Calculated properties

tetragonal InAgMg$_2$Ba (space group I4mm, No. 107) by PBEsol => bulk modulus K 39 GPa
rhombohedral PdPt$_2$Ca$_2$Sr$_2$ (space group R3m, No. 160) by PBEsol => bulk modulus K 51 GPa
Sc4CS3 (space group I4/mmm) by SevenNet-l3i5 (machine-learned potential) => bulk modulus K 103 GPa
orthorhombic Sn$_2$AuAgSc$_2$S$_8$ (space group Imm2, No. 44) by MACE-MPA-0+D3(BJ) (machine-learned potential) => bulk modulus K 85 GPa
Au8Sn2SiGeSb4 (space group C2/m) by PBEsol => bulk modulus K 97 GPa
monoclinic TlAuBr$_4$ (space group C2/m, No. 12) by rVV10 => bulk modulus K 18 GPa
Hf4VC5 (space group I4/mmm) by PBEsol => bulk modulus K 254 GPa
monoclinic Hf$_3$Sc$_2$YC$_6$ (space group C2/m, No. 12) by PET-OMAD-S (machine-learned potential) => bulk modulus K 187 GPa
La4PSe3 (space group I4/mmm) by PBEsol => bulk modulus K 78 GPa
tetragonal AlPt$_2$Mn (space group P4/mmm, No. 123) by PET-OMat-S (machine-learned potential) (remark: not the ground state) => bulk modulus K 171 GPa
TiGa3O6 (space group R3) by MACE-MPA-0 (machine-learned potential) => bulk modulus K 172 GPa
YRhZn (space group P-62m) by PBEsol => bulk modulus K 112 GPa
monoclinic ZnCdMgTe$_3$ (space group Cm, No. 8) by PET-OMat-S (machine-learned potential) => bulk modulus K 36 GPa
Al5P3As2 (space group C2) by PET-MAD-S 1.6 (machine-learned potential) => bulk modulus K 74 GPa
orthorhombic Ni$_3$Fe$_2$Hf (space group Imm2, No. 44) by PET-OMat-S (machine-learned potential) => bulk modulus K 157 GPa
tetragonal AlZn$_2$SrSi (space group I4mm, No. 107) by PBEsol => bulk modulus K 66 GPa
orthorhombic CoPSe (space group Pbca, No. 61) by PBEsol => bulk modulus K 154 GPa
Hf3CSb (space group Cmcm) by PBEsol => bulk modulus K 155 GPa
trigonal AlWV (space group P3m1, No. 156) by PBEsol => bulk modulus K 207 GPa
In2AlGa2As4Sb (space group Cm) by PET-OMat-S+D3(BJ) (machine-learned potential) => bulk modulus K 58 GPa
monoclinic Hf$_3$Se$_4$ (space group C2/m, No. 12) by PET-OMat-S (machine-learned potential) => bulk modulus K 73 GPa
ZrSc2Sn (space group P4/mmm) by PBEsol => bulk modulus K 83 GPa
AlGeO3 (space group P-31m) by PBEsol => bulk modulus K 137 GPa
hexagonal GaIrFe (space group P-62m, No. 189) by PET-OMat-S (machine-learned potential) => bulk modulus K 160 GPa
Lu3ScC3 (space group Cc) by PET-OMat-S (machine-learned potential) => bulk modulus K 99 GPa
monoclinic SnAl$_2$GaRhSc$_3$Ge (space group Pm, No. 6) by r2SCAN => bulk modulus K 102 GPa
tetragonal RhTa$_8$ (space group I4/mmm, No. 139) by PET-OMat-S (machine-learned potential) => bulk modulus K 199 GPa
WIrCo2 (space group Cmcm) by MACE-MPA-0 (machine-learned potential) => bulk modulus K 309 GPa
monoclinic ordered HfS$_{0.2}$Se$_{1.6}$Te$_{0.2}$ (space group Cm, No. 8) by rVV10 => bulk modulus K 34 GPa
tetragonal FeWBaP$_2$ (space group I-4m2, No. 119) by PET-OMat-S (machine-learned potential) => bulk modulus K 79 GPa
tetragonal Pd$_3$ScYMg (space group I4/mmm, No. 139) by MACE-MPA-0 (machine-learned potential) => bulk modulus K 89 GPa
tetragonal ordered Cd$_{0.75}$Zn$_{0.25}$Se (space group I-42m, No. 121) by Stillinger-Weber (force field) => bulk modulus K 57 GPa